DFT results

Q: What does DFT-r2SCAN give for interstitial H near the interface of pseudomorphic Si0.5Ge0.5 on Si(001) (0.0 Å into the Si from interface 1, bonded to 1 Ge + 1 Si at charge +1, bonded to 1 Si at charge -1) (remark: one site in one model; a metastable level in HSE06; the same calculation in HSE06 missed its lab check)?
A: The trap energy E_T − E_V for the +1/0 transition, with respect to the Si0.5Ge0.5 valence band is 0.19 eV.

Task: estimate the HSE06-D3(BJ)//r2SCAN+rVV10 result for the reaction [C4H12NSi]* + Mo(PhEt)2 → [C4H12NSi]Mo(PhEt)* + PhEt (Mo(PhEt)2 = bis(ethylbenzene)molybdenum) at a full inhibitor layer of bis(dimethylamino)dimethylsilane (bound by SiMe2(NMe2)2 + H* → SiC4H12N* + C2H7N; 1.8 per nm²), less one molecule per cell, on a-Al2O3 (7.2 OH/nm²) (1.11 nm² periodic slab model) (remark: not checked against measurements; one patch of a glass that a learned potential made; the slab has a lower form).
Answer: reaction energy between isolated reactants and isolated products 1.62 eV

Task: estimate the a mean-field microkinetic model on optB88-vdW//rev-vdW-DF2 (worse than guessing on published processes) result for thermal ALD of NbSi2 on Si-terminated NbSi2(10-12) from NbF5, then SiH4, then H2 (doses: 10 Pa for 2 s then 100 Pa for 10 s then 100 Pa for 10 s, with 5 s purges) (remark: this model missed its lab check; saturation is unsure, as dense layers rebuild the surface; a dose's limit may be the assumed depth at some temperatures).
Answer: minimum temperature of the ALD window, scanned from 50 to 400 °C 100 °C and upper temperature limit of the ALD window (scanned from 50 to 400 °C) 400 °C

Q: What does RPBE on r2SCAN+rVV10 geometries give for an MFM capacitor at V = 0 (film: Pca21 Hf0.5Zr0.5O2 (111), both electrodes: Ru (0001)) (6 cation planes thick, ordered alloy, hcp Ru strained to fit the film, abrupt single-domain model, polarization counted from cubic fluorite, with 1/2 O removed and 1/2 F added for each outermost cation at its top interface, polarized away from the top interface) (remark: not checked against measurements)?
A: The out-of-plane electric field in the film (negative when opposite to the polarization) is 2.8 MV/cm.

Q: What does r2SCAN+rVV10 give for a parallel bilayer of GaS on H-MoTe2 with its upper layer shifted 5/12 of the cell's long diagonal from AbA AbbA stacking (sites lettered from the bottom, anions in capitals, strained to a common lattice, AbA BccB is at 1/3) (remark: not checked against measurements)?
A: The energy relative to AbA BccB stacking is 9.63 meV per unit cell, the spacing of the atomic planes bounding the van der Waals gap is 3.455 Å and the dipole potential step (upper vacuum relative to lower vacuum) is 16.7 mV.

Q: What does CCSD(T)//PBE0-D3(BJ) give for the gas-phase reaction Ge(OiPr)2 → GeH(OiPr) + Me2CO (remark: not checked against measurements; the saddle lies below the separated products)?
A: The enthalpy of activation at 298 K (one step) is 135.3 kJ mol⁻¹.

Q: What does r2SCAN+rVV10 give for adsorbed HCl on clean InAs(110) (molecular adsorption, coverage 0.64 nm⁻²) (remark: this method missed its lab check)?
A: The adsorbate binding energy E_b (more negative = stronger binding) is -0.57 eV.

Q: What does PBE0-D3(BJ)//ωB97X-D3(BJ) give for the gas-phase ligand exchange HfCl4 + SiH(CH3)3 → HfHCl3 + SiCl(CH3)3 (remark: not checked against measurements)?
A: The ΔH of reaction at 298 K is 84.5 kJ mol⁻¹.

Q: What does harmonic transition-state theory on RPBE//rev-vdW-DF2 give for the reaction CCHCHCHC* → CHCHCHC* + C* on Ni/Si-terminated NiSi(010) (axes b < a < c) (remark: the surface itself rearranges)?
A: The lg(k_fwd/s⁻¹) at 200 °C is -2.2, the lg(k_fwd/s⁻¹) at 300 °C is 0.5, the lg(k_fwd/s⁻¹) at 400 °C is 2.5 and the log10 k_b (s⁻¹ per site, unit coverages) at 300 °C is -1.6.

Task: estimate the transition-state theory on optB88-vdW//r2SCAN+rVV10 result for the reaction O-H* + butanal → O-(butanal·H)* on amorphous MoO3 with 4.1 OH per nm² (a model of molybdenum's native oxide) (1.46 nm² cell, gas at 10 Pa) (remark: r2SCAN+rVV10 missed its lab check on sticking probabilities; an upper limit; from a constrained structure, not a true saddle; one patch of a glass that a learned potential made; with estimated vibrations).
Answer: Arrhenius activation energy at 250 °C, relative to the adsorbed state 0.54 eV, common logarithm of the forward reaction rate coefficient (per second, from the adsorbed state) at 250 °C 6.6, decadic logarithm of the reverse reaction rate constant, k in s⁻¹, at 250 °C 8.5 and log₁₀ of the forward reaction rate per surface site (s⁻¹) at 250 °C, back reaction ignored 3.4

Q: What does r2SCAN+rVV10 on rescaled r2SCAN geometries give for diffusion of interstitial H in trigonal divanadium nitride (V2N) (space group No. 162) (remark: not checked against measurements; reaching this path from the most stable site may cost more)?
A: The activation energy for migration in the (001) plane neglecting zero-point energy is 0.70 eV and the activation energy for migration in the (001) plane including r2SCAN zero-point energy is 0.75 eV.

Q: What does transition-state theory on optB88-vdW//r2SCAN+rVV10 give for the reaction [C2H5O]* + HfCl4 → Cl* + [C2H5O]HfCl3 at a full inhibitor layer of ethanol (bound by EtOH + OH* → C2H5O* + H2O; 5.6 per nm²) on Cu2O(100) with a bridging OH density of 5.6 nm⁻², as a model of the native oxide on Cu (supercell area 1.43 nm², p_gas = 10 Pa) (remark: not checked against measurements; a higher saddle may lie on the way; an unconfirmed saddle; other bonds change too; with estimated vibrations)?
A: The decadic logarithm of the reverse reaction rate constant, k in s⁻¹, at 250 °C is -3.3.

Q: What does r2SCAN ΔSCF on r2SCAN+rVV10 geometries give for a Cl atom (bonded to Al, and to Ru of the surface) of intact adsorbed AlMe2Cl on pristine ruthenium (0001) substrate (coverage = 0.99/nm2) (remark: not checked against measurements; at best metastable, as a reacted form is lower)?
A: The core-level Cl 2p3/2 binding-energy shift (relative to Cl bonded to Al in gaseous AlMe2Cl, after adding the adsorbate-free surface's work function) is -1.32 eV, the initial-state part of the Cl 2p3/2 shift (relative to Cl bonded to Al in gaseous AlMe2Cl, after adding the adsorbate-free surface's work function) is 1.63 eV and the final-state (screening) part of the Cl 2p3/2 shift (relative to Cl bonded to Al in gaseous AlMe2Cl, after adding the adsorbate-free surface's work function) is -2.95 eV.

Q: What does ωB97X-D3(BJ) give for the product-side complex on the gas-phase ligand-exchange pathway from MoCl4 + AlH3 to MoHCl3 + AlH2Cl (2S+1 = 3)?
A: The S − ΣS(free reactants) at 298 K, 1 bar is -131.9 J/(mol K), the d(Mo–Al) of the additional bond between the reactants is 2.87 Å, the Mayer bond order (MBO) of the additional Mo–Al bond linking the reactants is 0.28, the d(Mo–H) of the additional bond between the reactants is 1.82 Å, the Mayer bond order (MBO) of the additional Mo–H bond linking the reactants is 0.46 and the d(Cl–Al) of the additional bond between the reactants is 2.26 Å.

Q: What does ωB97X-D3(BJ) give for gaseous Ga(O)H⁻ (doublet, anion of: hydridooxogallium)?
A: The Ga–O separation is 1.715 Å, the Ga–H separation is 1.660 Å and the H-Ga-O bond angle is 124 °.

Task: estimate the DFT (LDA) result for perovskite SrTiO3 with 1 La for Sr and 1 Na for Sr in 8 formula units (lowest arrangement found, stress-free, space group P-4m2, pseudocubic axes a ≤ b ≤ c, single domain at 0 K and fixed strain) (remark: the same calculation in r2SCAN+rVV10 missed its lab check; functionals disagree over twofold along one direction; functionals disagree on whether it's polar; omits the quantum motion that keeps real SrTiO3 non-polar).
Answer: mean static relative permittivity 459, a-axis static dielectric constant 550, static relative permittivity along the b axis 550 and static relative permittivity along the c axis 283

Q: What does r2SCAN+rVV10 give for wz-GaN:Li,Nb with 12.5% Li and 12.5% Nb as percentages of all cation sites (cell and ions relaxed to zero stress, single Ga36Li6Nb6N48 SQS cell) (remark: not checked against measurements; the gap is narrow, which makes responses unsure)?
A: The stiffened longitudinal acoustic velocity along c is 6.47 km s⁻¹.

Task: estimate the B3LYP-D4/C-PCM result for the first transition state in the aqueous cleavage of the B-O bond of B(OH)2-OSi(OH)3 (a cluster model of borosilicate glass) by H3PO4 with H3O⁺ (3 further explicit waters, etchant at 1 mol/L, its parts already together, associative path; at this point: B-O forms).
Answer: B–O distance to the leaving group 1.419 Å, imaginary-mode frequency ν_i (magnitude) 158 cm-1, B-O distance (forming bond) 1.810 Å and attack angle relative to the bond to the leaving group 103 °

Task: estimate the ωB97M-V/SMD//B3LYP-D4 result for the aqueous-phase reaction of OH⁻ with GeH(GeH3)F-GeH3 (Ge cluster model) that breaks the Ge-Ge bond (plus 3 explicit H2O, etchant conc. 1 M, proceeding associatively) (remark: this method missed its lab check; the change with temperature is unreliable; ωB97M-V's barriers for Ge and SiGe are far above those from measured etch rates).
Answer: ΔG‡ at 80 °C (maximum rise in G from the reactants or any prior minimum) 92.6 kJ mol⁻¹ and log10 of the reaction rate per bond in 1/s from the Eyring equation at 80 °C with 1 M etchant -0.8

Q: What does ωB97X-D3(BJ) give for gaseous IrH2F⁻ (doublet, anion of: fluorodihydridoiridium)?
A: The harmonic vibrational wavenumber (mode 1 of 6, in increasing order) is 113 cm-1, the harmonic vibrational wavenumber (mode 2 of 6, in increasing order) is 265 cm-1, the harmonic vibrational wavenumber (mode 3 of 6, in increasing order) is 462 cm-1, the harmonic vibrational wavenumber (mode 4 of 6, in increasing order) is 839 cm-1, the harmonic vibrational wavenumber (mode 5 of 6, in increasing order) is 2238 cm-1 and the harmonic vibrational wavenumber (mode 6 of 6, in increasing order) is 2295 cm-1.

Task: estimate the r2SCAN+rVV10 result for the point defect Fe_i in cubic aluminum antimonide (AlSb) (space group No. 216).
Answer: Bader charge on Fe for defect charge state q = +1 0.26 e, Bader charge on Fe for defect charge state q = 0 -0.09 e and Bader charge on Fe for defect charge state q = -1 -0.44 e

Q: What does r2SCAN+rVV10 give for the reaction O(surface) + F2(g) → 2 F(surface) + 1/2 O2(g) on fluorinated In2O3(111) in the bixbyite structure, with 3.4 bridging F nm⁻², after replacing 1.1 O nm⁻² by 2 F each (in-plane supercell area: 1.78 nm2) (remark: not checked against measurements)?
A: The mean reaction energy between zero coverage and this coverage is -4.70 eV.

Task: estimate the HSE06 on r2SCAN geometries result for an In atom (bonded to 6 O at 2.10 to 2.36 Å) in amorphous mixed oxide of indium, gallium and zinc in the atomic proportions 10:1:1 (pristine, quenched model 4) (remark: such values missed their lab check, which had only other elements; a learned potential made the glass).
Answer: nuclear quadrupole interaction constant C_Q(¹¹⁵In) -250 MHz

Q: What does RPBE on r2SCAN+rVV10 geometries give for an isolated Mo atom on suspended defect-free single-layer h-BN, strained 2% biaxially in tension (remark: not checked against measurements; assumes that the spin changes freely)?
A: The through-sheet diffusion barrier from where the atom lands is 5.06 eV.